Computed values

Within r2SCAN meta-GGA, tetragonal Ti2MoAu (P4/mmm) is found to have a formation energy of -0.4 eV per atom.

monoclinic HfTiSnSe3S3 (Cm) was studied in GAM (remark: doubtful: it includes the strain energy of another functional's geometry), where its formation energy equals -0.6 eV per atom.